r²SCAN ΔSCF on r²SCAN+rVV10 geometries run on bare GaN(10-10), C atom (bonded to 3 H and C; C-C 1.53 Å; one of 3 alike) of intact adsorbed SiH3(NiPr2), coverage 1.01 per nm² (remark: its lab check passed, but had no case like this; at best metastable, as a reacted form is lower) finished: BE(C 1s) relative to E_vac of the surface prior to adsorption (single-line experimental calibration) = 290.54 eV
r²SCAN ΔSCF on r²SCAN+rVV10 geometries run on clean, distorted cubic TaN(100) surface, C atom (in C12H30N4W; bonded to 3 H and N; one of 4 alike) of reacted W(NtBu)2(NMe2)2 (split into C10H24N3W (on N and Ta) and C2H6N (on Ta)), adsorption density 0.65 nm⁻² (remark: its lab check passed, but had no case like this; the thin slab distorts; the surface is metastable, as it has a lower form; the slab is probably too thin, so it may be 0.4 eV off; other products may be lower) finished: C 1s binding energy (referenced to the Fermi level, calibrated to one measured line) = 285.90 eV
r²SCAN ΔSCF on r²SCAN+rVV10 geometries run on clean anatase-TiO2(101) slab, C atom (in C6H14N; bonded to 3 H and C; one of 4 alike) of the adsorbed product of the step SiH3* → SiH2* + H* (earlier: SiH3(NiPr2) dissociates at its bond to NiPr2), adsorption density 0.86 nm⁻² (remark: its lab check passed, but had no case like this; the product may have lower forms) finished: BE(C 1s) relative to E_vac of the surface prior to adsorption (single-line experimental calibration) = 289.60 eV
PBEsol ΔSCF on r²SCAN+rVV10 geometries run on bare Cu(110), C atom (in CH3; bonded to 3 H, and to 2 Cu of the surface) of the adsorbed product of the step AlMe3 → AlMe2* + Me*, coverage 0.93 per nm² (remark: its lab check passed, but had no case like this; the product may have lower forms) finished: C 1s binding energy (referenced to the Fermi level, calibrated to one measured line) = 283.59 eV
r²SCAN ΔSCF on r²SCAN+rVV10 geometries run on ruthenium (0001) bearing a complete H adlayer in the fcc positions, C atom (bonded to 2 F, and to 2 Ru of the surface) of intact adsorbed CF2, adsorption density 0.99 nm⁻² (remark: its lab check passed, but had no case like this; at best metastable, as a reacted form is lower; a bond of the surface opens) finished: C 1s binding energy (referenced to the Fermi level, calibrated to one measured line) = 287.06 eV
PBEsol ΔSCF on r²SCAN+rVV10 geometries run on α-cristobalite SiO2(101) with 4.9 single silanols per nm², C atom (in C3H9O2Si; bonded to 3 H and Si) of the adsorbed product of the step O-H* + SiMe(OMe)3 → O-SiMe(OMe)2* + MeOH, coverage 0.61 per nm² (remark: its lab check passed, but had no case like this; the product may have lower forms) finished: BE(C 1s) relative to E_vac of the surface prior to adsorption (single-line experimental calibration) = 290.58 eV
PBEsol ΔSCF on r²SCAN+rVV10 geometries run on bare RuAl(110), C atom (bonded to 3 C and Ru; C-C 1.41 to 1.49 Å, C-Ru 2.28 Å) of intact adsorbed (2,4-dimethylpentadienyl)(ethylcyclopentadienyl)ruthenium, coverage 1.00 per nm² (remark: its lab check passed, but had no case like this; partly dissociated, with a bond stretched by over 18%) finished: C 1s binding energy (referenced to the Fermi level, calibrated to one measured line) = 284.87 eV
HSE06 ΔSCF on r²SCAN+rVV10 geometries run on H-terminated Si(100)-(2×1) (one H per dimer atom), C atom (in C5HCuF6O2; bonded to O and 2 C; one of 2 alike) of the adsorbed product of the step Si-H* + Cu(hfac)2 → Si-Cu(hfac)* + Hhfac, adsorption density 0.85 nm⁻² (remark: its lab check passed, but had no case like this; the product may have lower forms; less sure, as electrons probably drifted into a level that the hole pulls down) finished: BE(C 1s) relative to E_vac of the surface prior to adsorption (single-line experimental calibration) = 291.96 eV
HSE06 ΔSCF on r²SCAN+rVV10 geometries run on Cl:Si0.5Ge0.5(100)-(2×1) with both atoms of every dimer singly Cl-terminated, C atom (in C5H5; bonded to 2 C, and to Si of the surface) of reacted MgCp2 (turned into C10H10ClMg (with Cl from the slab, on Cl and Si)), adsorption density 0.82 nm⁻² (remark: its lab check passed, but had no case like this; one random arrangement of the alloy; other products may be lower; less sure, as electrons probably drifted into a level that the hole pulls down) finished: BE(C 1s) relative to E_vac of the surface prior to adsorption (single-line experimental calibration) = 289.38 eV
HSE06 ΔSCF on r²SCAN+rVV10 geometries run on hydroxylated monoclinic ZrO2(-111), with 4.5 bridging OH per nm², C atom (bonded to 2 O and C, and to O of the surface) of intact adsorbed CF3COOH, coverage 0.75 per nm² (remark: its lab check passed, but had no case like this; at best metastable, as a reacted form is lower; a bond of the surface opens) finished: BE(C 1s) relative to E_vac of the surface prior to adsorption (single-line experimental calibration) = 294.35 eV
HSE06 ΔSCF on r²SCAN+rVV10 geometries run on β-Si3N4(0001) (6.0 OH/nm², 6.0 NH/nm²), C atom (in C10H31N5Ta, which has no bond to the surface; bonded to 3 H and N; one of 10 alike) of reacted Ta(NMe2)5 (turned into C10H31N5Ta (with H from the slab, with no bond to the surface)), adsorption density 0.67 nm⁻² (remark: its lab check passed, but had no case like this; the surface is metastable, as it has a lower form; other products may be lower) finished: BE(C 1s) relative to E_vac of the surface prior to adsorption (single-line experimental calibration) = 291.92 eV
HSE06 ΔSCF on r²SCAN+rVV10 geometries run on fluorinated (-111) surface of monoclinic HfO2 with 18.3 F atoms per nm², C atom (in CH4, which has no bond to the surface; bonded to 4 H) of reacted AlHMe2 (split into CH3Al (on F) and CH4 (with no bond to the surface)), adsorption density 0.76 nm⁻² (remark: its lab check passed, but had no case like this; the surface is metastable, as it has a lower form; other products may be lower) finished: BE(C 1s) relative to E_vac of the surface prior to adsorption (single-line experimental calibration) = 290.79 eV